Simulation summary

InGaZnO4 (amorphous, quench rate = 3 K/ps), O atom (neighbours Ga at 1.83 Å (which has 4 O), Zn at 1.98 Å (5 O), Zn at 2.02 Å (4 O), In at 2.24 Å (6 O); 2.24 Å from the defect) at an O vacancy (charge +2; the missing O was bonded to 2 Ga and 2 Zn; nearest metals Ga at 2.1 Å, Zn at 2.2 Å, Zn at 2.3 Å, Ga at 2.4 Å and In at 3.4 Å)
functional: r2SCAN with a full core hole
remark: such values missed their lab check; a learned potential made the glass
shift in the O K-edge absorption threshold with respect to the same atom without the defect: -0.23 eV
O K-edge absorption centroid shift relative to the same atom without the defect: -0.30 eV